## tetragonal Ta4N5 [No. 87], W in solid solution, rich limits from the elemental reference phases or the onset of spontaneous vacancy formation, neglecting secondary compound phases
PBEsol on r²SCAN geometries results
remark: not checked against measurements
activation energy for interstitial diffusion at equilibrium under Ta-rich conditions, referenced to the most stable site: 5.49 eV
activation energy for interstitial diffusion at equilibrium under N-rich conditions, referenced to the most stable site: 8.33 eV

## alpha-Al2O3, Rh_i, ground-state configuration in each charge state
DD-r²SCAN results
remark: not checked against measurements
lowest principal value of the elastic dipole tensor for q = +3, EF = E_VBM (positive = expansive): 13.7 eV
elastic dipole P_mid (intermediate eigenvalue, positive for outward expansion of the crystal), charge +3, EF = VBM: 13.7 eV
largest elastic dipole eigenvalue at charge +3, Fermi energy at the valence-band maximum (positive if the lattice expands): 60.7 eV

## model 3 of the SiO2/Si(001) interface, O atom (bonded to 2 Si at 1.62 to 1.64 Å with an angle of 144°; 4.1 Å from the defect's centre; 0.6 Å into the amorphous SiO2 from the interface) at a Si vacancy with added H (charge 0; spin moment 1 μB; 3.0 Å into the Si from the interface) in a stack
PBEsol ΔSCF on HSE06 geometries results
remark: atoms' shifts narrowly missed their lab check; one small model of the interface; the mean of any spin-split line; atoms move off their sites
EB − ⟨EB⟩ for O 1s (average taken inside the amorphous SiO2 without the defect): -0.83 eV

## adsorbate-free GaAs(110), reaction TiCl4 → TiCl3* + Cl* (dissociative adsorption), 1.35 nm² slab cell
r²SCAN+rVV10 results
remark: not checked against measurements
adsorption energy before reaction (negative if bound): -0.94 eV
E_rxn (product vs. separated reactants): -1.05 eV

## O vacancy near the interface of HfO2/SiO2 on Si(001), located 1.8 Å into the amorphous HfO2 film from interface 3, the second SiO2/HfO2 interface, bonded to 3 Hf atoms
DFT-HSE06 results
remark: one site in one model; a lower structure may be missing; this method missed its lab check
vertical charge transition level above the Si VBM (charge +2 → +1): 2.06 eV
structural relaxation energy after vertical charging, q = +2 to q = +1: 1.14 eV
offset ΔQ of the potential energy minima in the configuration coordinate diagram, +2/+1: 6.6 amu^½ Å

## cubic AlGa3P4 [No. 215], Ag_i, atomically ordered alloy
DFT-HSE06 results
remark: a lower state may be missing; less sure for a partly filled d or f shell; this method missed its lab check
(1+/1-) thermodynamic transition level above the valence band edge: 1.94 eV
(1+/1-) thermodynamic transition level below the conduction band edge: 0.35 eV

## cubic AlIr [No. 221], mode I cleavage on (111), for a stepped cleave in a cell measuring 4.23 by 7.33 Å
RPBE on rescaled r²SCAN geometries results
remark: not checked against measurements; may be of another magnetic state
ideal work of separation to form two relaxed surfaces in the most favorable configuration found with r2SCAN: 4.07 J m⁻²

## a-Al2O3/a-InGaZn4O7 stack, O atom (bonded to 1 H at 0.97 Å and 2 Al at 1.83 to 1.91 Å; bonded to the added H; 2.6 Å into the amorphous Al2O3 from the interface) at an O vacancy with added 2 H (charge +2; 1.2 Å into the amorphous Al2O3 from the interface) in a stack
r²SCAN ΔSCF on HSE06 geometries results
remark: atoms' shifts narrowly missed their lab check; one small model of the interface; includes a wider rearrangement of the stack
EB − ⟨EB⟩ for O 1s (average taken inside the amorphous Al2O3 without the defect): 2.00 eV

## Rh (fcc) sigma-7 (321)[-111] symmetric tilt grain boundary with Ag solute, one impurity atom per 0.81 nm²
RPBE results
remark: only its sign in r2SCAN was checked against measurements
free-surface minus interface segregation energy per solute atom (Rice-Wang, negative = embrittling), with the solute at its as-cleaved surface site: -0.74 eV

## amorphous Ga-Zn-O with Ga:Zn = 1:2, Ga atom (bonded to 4 O at 1.81 to 1.86 Å), defect-free, melt-quenched sample 4
DFT-r2SCAN results
remark: such values missed their lab check; a learned potential made the glass
C_Q (e²qQ/h) of ⁷¹Ga: 12.2 MHz
asymmetry parameter η of the electric field gradient tensor: 0.47

## cubic Y2O3 [No. 206], Zr_Y, charge state -1, at the Y site coordinated by 6 O at 2.25–2.33 Å
DFT-r2SCAN results
remark: such values missed their lab check
oxygen 1s initial-state chemical shift in binding energy, referenced to the perfect lattice and averaged over the 2 atoms in the lower-valued of 2 distinct sets lying 2.1 Å from the centre of the defect: -0.06 eV
initial-state ΔEB(O 1s) w.r.t. perfect crystal (one atom at r = 2.1 Å from defect center, higher-valued of 2 site types at this r): 0.02 eV
O 1s binding energy shift relative to defect-free bulk in the initial-state approximation (single atom 2.2 Å from the defect centre): 0.03 eV
O 1s binding energy shift relative to defect-free bulk in the initial-state approximation (single atom 2.3 Å from the defect centre): -0.16 eV
O 1s binding energy shift relative to defect-free bulk in the initial-state approximation (single atom 2.7 Å from the defect centre): -0.59 eV
O 1s binding energy shift relative to defect-free bulk in the initial-state approximation (single atom 4.0 Å from the defect centre): -0.33 eV

## wurtzite GaN [P63mc], Fe on Ga's site next to Sn on Ga's site, charge +1, spin 5/2, about Cs symmetry, nucleus: Ga with 4 N at 1.95 Å, 3.18 Å from the atom with the most spin
PBEsol on HSE06 geometries results
e²qQ/h for ⁶⁹Ga: 2.80 MHz
net spin within the atom's Voronoi cell: 0.015 electrons

## ZrHfO4 [No. 7], (C_O + F_O) complex, polar orthorhombic phase, Hf and Zr in alternate (001) planes, charge 0, spin 1/2, on the O site with 1 Hf and 2 Zr at a mean 2.11 Å and the O site with 2 Hf and 2 Zr at a mean 2.19 Å, about C1 symmetry, nucleus: Zr with 6 O at 2.04 to 2.32 Å and 1 C at 2.22 Å, 2.22 Å from the atom with the most spin
PBEsol on HSE06 geometries results
remark: this charge is never the stable one; the isotropic part is numerically unsure by about 3 MHz; the isotropic part lacks core polarization
⁹¹Zr Fermi contact term A_iso: -28.2 MHz

## O-deficient orthorhombic Pca2_1 Hf0.5Zr0.5O2 with uncompensated vacancies on 3.12% of the O sites, (001) thin film, in-plane biaxial strain -2%, one Hf16Zr16O62 quasirandom supercell, homogeneous ferroelectric switching along the polar/spacer layer-exchange path
DFT-r2SCAN results
remark: the same calculation in r2SCAN+rVV10 missed its lab check; real films switch at far lower fields
ideal coercive field from the steepest point of the switching energy profile, forward: 14.4 MV/cm
ideal coercive field from the steepest point of the switching energy profile, backward: 11.4 MV/cm

## NH2/H-terminated AlN(10-10) (one NH2 on each surface Al, one H on each surface N), band of the antisymmetric N-H stretch of hydrogen-bonded NH2 bonded to Al (2 modes per cell) at the reacting site after the step N-H* + N-Hf(NH2)3* → (N)2Hf(NH2)2* + NH3 (earlier: HfCl4 binds at N-H and loses Cl as HCl, then NH3 replaces the grafted group's Cl with NH2, releasing HCl (three times)), lateral cell size 0.9 nm²
rev-vdW-DF2 results
remark: the product may have lower forms
mean bond distance of the stretching bonds: 1.022 Å

## a 4-atom In cluster on β-Si3N4(10-10) with 4.5 NH2 and 4.5 NH per nm², unreacted with the surface
DFT-PBEsol results
remark: the same calculation in r2SCAN+rVV10 missed its lab check; may include a change of the surface itself
energy of the non-flat (heaped or upright) geometry referenced to the flat-lying geometry: 0.52 eV

## Sb-doped InGaZnO4 (R3m, 11.1% of Zn sites substituted, 1.4×10²¹ cm⁻³), host crystal with unmixed Ga and Zn layers at its undoped r2SCAN lattice constants, regularly spaced neutral dopants on sites with mirror symmetry only, without spin-orbit effects
HSE06 on r²SCAN geometries results
remark: not checked against measurements; another form is close in energy, and other methods may prefer it; one dopant per cell can't show mixed charge states
n/ND: 1

## Mo(110), with half a layer of O in threefold hollows (2×1), band of the rock of CH3 bonded to N (mixed with the antisymmetric N-C stretch of CH3 bonded to N; the 3rd highest in wavenumber of 4 such; 2 modes per cell) at the reacting site after the step SiMe3(NMe2) → SiMe3* + NMe2*, 1.1 nm² cell
r²SCAN+rVV10 results
remark: the product may have lower forms
relative weight of the specified vibration in the band: 71 %

## amorphous In-Zn-O with In:Zn = 2:1, In atom (neighbours O at 2.01, 2.06 and 2.08 Å; nearest metal In at 2.99 Å; 2.94 Å from the defect) with the most spin in its sphere at an O vacancy holding one H (charge 0; as H on metal; the missing O was bonded to 3 In; nearest metals In at 2.1 Å, In at 2.2 Å, In at 2.8 Å, In at 2.9 Å and In at 3.5 Å)
HSE06 on r²SCAN geometries results
remark: not checked against measurements; a learned potential made the glass; the structure isn't a minimum in HSE06; this method's Ga and In couplings were 30 to 70% too small in two measured radicals; the isotropic part lacks core polarization; this form is never the stable one in HSE06
isotropic hyperfine interaction with the indium-115 nucleus: 1932 MHz
principal ¹¹⁵In hyperfine coupling constant of least magnitude: 1848 MHz
A_mid(¹¹⁵In) (hyperfine principal value of intermediate magnitude): 1851 MHz
¹¹⁵In HFCC (largest-magnitude principal component): 2097 MHz

## reaction Ru(acac)3* → Ru(CH3C(O)CHC(CH2)O)(acac)2* + H* on Ru(10-15) precovered with 8.9 H per nm², 1.69 nm² cell, acac: acetylacetonate
r²SCAN+rVV10//rev-vdW-DF2 results
remark: the same calculation in rev-vdW-DF2 missed its lab check on clean surfaces' barriers
activation energy (Ea) relative to the adsorbed reactant state: 0.12 eV
energy of the activated complex relative to the reactant in the gas phase: -4.27 eV
change in transition-state energy from the clean surface, with both energies relative to the gas: 1.71 eV

## layered hexagonal AlN alloyed with In and Y (8.33% and 8.33% of the cation sublattice, respectively), flat layers imposed, zero stress, one Al40In4Y4N48 special quasirandom structure (SQS)
r²SCAN+rVV10 results
effective coordination of Al atoms: 4.3
average bond length lav of Al: 1.957 Å
effective coordination of In atoms: 4.9
average bond length lav of In: 2.153 Å
effective coordination of Y atoms: 4.8
average bond length lav of Y: 2.210 Å

## 4H-SiC [No. 186], (Cl_C + Sc_Si) complex, 4H polytype, -2 charge state, C site with 4 Si neighbors at 1.88–1.90 Å and Si site with 4 C neighbors at 1.88–1.89 Å
DFT-r2SCAN results
mean Bader charge on 3 Si atoms at 3.3 Å from the defect centre: 2.75 e
mean Bader charge on 2 C atoms at 3.6 Å from the defect centre: -2.79 e
mean Bader charge on 2 C atoms at 3.8 Å from the defect centre: -2.76 e
atoms-in-molecules (AIM) charge of one silicon atom 4.1 Å from the defect's center: 2.75 e

## gas-phase MoOCl3 + HN(CH3)2 ⟶ MoO(N(CH3)2)Cl2 + HCl
r²SCAN-D4//ωB97X-D3(BJ) results
remark: the same calculation in ωB97M-V missed its lab check on transition metals' reaction enthalpies
enthalpy of reaction at 298 K: -3.0 kJ mol⁻¹

## amorphous indium gallium zinc oxide with an atomic ratio of In:Ga:Zn = 1:1:4, Ga atom (bonded to 4 O; 2.74 Å from the defect) at an O vacancy with one H 3.4 Å away (charge -1; as H on metal; the missing O was bonded to 1 Ga and 2 Zn; the metals nearest to the vacant site are Zn at 1.6 Å, Zn at 1.7 Å, Zn at 2.1 Å, Zn at 2.2 Å and Zn at 3.3 Å)
LAK on r²SCAN geometries results
remark: such values missed their lab check; a learned potential made the glass; it may ionize in a larger cell; metals trap two of the electrons, and in HSE06 such forms are almost never as stable as charge +1; includes a lasting rearrangement of the glass
C_Q (e²qQ/h) of ⁷¹Ga: 8.9 MHz